- La2HfZrO7 (Cm): DFT-r2SCAN mean bond length at the Zr site for 4-fold coordination 1.996 Å, mean bond length at the Hf site for 4-fold coordination 1.984 Å